Calculated properties

The reaction [C4H9S]* + ZrCl4 → Cl* + [C4H9S]ZrCl3 at a full inhibitor layer of butanethiol (bound by BuSH → C4H9S* + ½ H2; 5.6 per nm²) on pristine TiN(100) (1.78 nm² cell, gas at 10 Pa) was studied in transition-state theory on optB88-vdW//r2SCAN+rVV10 (remark: not checked against measurements; in the adsorbed product the ligand only bridges to the surface; other bonds change too; the reference layer relaxed to a lower form; with estimated vibrations), where its Arrhenius activation energy for product desorption into the gas phase at 250 °C equals 1.04 eV and its log10 k_des (k_des in s⁻¹) for the gaseous product at 250 °C equals 9.8.
The reaction C4H9* + H2 → C4H10 + H* at a full inhibitor layer of butanethiol (bound by BuSH → C4H9* + S* + ½ H2; 2.7 per nm²) on clean W(110) (1.48 nm² cell, gas at 10 Pa) was studied in transition-state theory on optB88-vdW//r2SCAN+rVV10 (remark: r2SCAN+rVV10 missed its lab check on layers' densities and losses), where its Arrhenius activation energy for product desorption into the gas phase at 250 °C equals 0.54 eV and its log10 k_des (k_des in s⁻¹) for the gaseous product at 250 °C equals 10.4.
The reaction C6H6N* + H2O → aniline + OH* at a full inhibitor layer of aniline (bound by aniline → C6H6N* + ½ H2; 2.0 per nm²) on clean Co(0001) (1.47 nm² cell, gas at 10 Pa) was studied in transition-state theory on optB88-vdW//r2SCAN+rVV10 (remark: r2SCAN+rVV10 missed its lab check on layers' densities and losses; the reference surface isn't in its lowest form; with estimated vibrations), where its Arrhenius activation energy for product desorption into the gas phase at 250 °C equals 1.22 eV and its log10 k_des (k_des in s⁻¹) for the gaseous product at 250 °C equals 7.2.
The reaction O-H* + Hf(NMe2)4 → O-Hf(NMe2)3* + HNMe2 (Hf(NMe2)4 = tetrakis(dimethylamido)hafnium) on hydroxylated wurtzite ZnO(0001) (5.6 bridging OH/nm²) (1.08 nm² cell, gas at 10 Pa) was studied in transition-state theory on rev-vdW-DF2//r2SCAN+rVV10 (remark: not checked against measurements; the polar slab has an unscreened field), where its Arrhenius activation energy for product desorption into the gas phase at 250 °C equals 0.55 eV and its log10 k_des (k_des in s⁻¹) for the gaseous product at 250 °C equals 13.0.
The reaction C5H7O2* + H2O → Hacac + OH* at a full inhibitor layer of acetylacetone (enol) (bound by Hacac → C5H7O2* + ½ H2; 2.5 per nm²) on clean Ru(0001) (1.57 nm² cell, gas at 10 Pa) was studied in transition-state theory on optB88-vdW//r2SCAN+rVV10 (remark: r2SCAN+rVV10 missed its lab check on layers' densities and losses), where its Arrhenius activation energy for product desorption into the gas phase at 250 °C equals 1.06 eV and its log10 k_des (k_des in s⁻¹) for the gaseous product at 250 °C equals 9.6.
The reaction C6H4N3* + H* → benzotriazole at a full inhibitor layer of benzotriazole (bound by benzotriazole + OH* → C6H4N3* + H2O; 2.1 per nm²) on amorphous SiO2 with 4.1 OH per nm² (1.45 nm² cell) was studied in transition-state theory on r2SCAN+rVV10 (remark: this method missed its lab check on layers' densities and losses; one patch of a glass that a learned potential made; the slab has a lower form), where its Arrhenius activation energy for product desorption into the gas phase at 250 °C equals 0.80 eV, its log10 of the pre-exponential of the product desorption step in s⁻¹ at 250 °C equals 17.2 and its log10 k_des (k_des in s⁻¹) for the gaseous product at 250 °C equals 9.4.
Within transition-state theory on rev-vdW-DF2//r2SCAN+rVV10, the reaction Ru(tmm)(CO)3 → Ru(tmm)(CO)2* + CO (Ru(tmm)(CO)3 = tricarbonyl(trimethylenemethane)ruthenium) on amorphous HfO₂ with 6.7×10¹⁴ OH/cm² (1.19 nm² cell, gas at 10 Pa) (remark: not checked against measurements; one patch of a glass that a learned potential made; with estimated vibrations) is found to have an Arrhenius activation energy for product desorption into the gas phase at 250 °C of 0.26 eV and a log10 k_des (k_des in s⁻¹) for the gaseous product at 250 °C of 11.4.
Within transition-state theory on ωB97M-V//r2SCAN+rVV10, the reaction [C4H11O3P]* + Ru(tmm)(CO)3 → [C4H11O3P]Ru(tmm)(CO)2* + CO (Ru(tmm)(CO)3 = tricarbonyl(trimethylenemethane)ruthenium) at a full inhibitor layer of butylphosphonic acid (bound by BuPO3H2 + OH* → PC4H10O3* + H2O; 4.5 per nm²), less one molecule per cell, on hydroxylated monoclinic ZrO2(-111), with 4.5 bridging OH per nm² (1.33 nm² cell, gas at 10 Pa) (remark: not checked against measurements; the reference layer relaxed to a lower form; with estimated vibrations) is found to have an Arrhenius activation energy for product desorption into the gas phase at 250 °C of 0.20 eV and a log10 k_des (k_des in s⁻¹) for the gaseous product at 250 °C of 10.2.